First-principles data

Within r²SCAN+rVV10 with HSE06 band edges, a vacancy on the Ti sublattice in O₃SnTi [P2₁/m, No. 11] (in the growth environment that most promotes this defect) (remark: further charges may be stable) is found to have a ΔH_f (E_F = E_VBM + E_g/2) of 1.42 eV.
Si substituting for Ga in α-AgGaO₂ [R3̄m, No. 166] (in equilibrium with the competing phases the host would decompose into) was studied in r²SCAN with HSE06 band edges (remark: further charges may be stable), where its ΔH_f (E_F = E_VBM + E_g/2) equals 0.89 eV.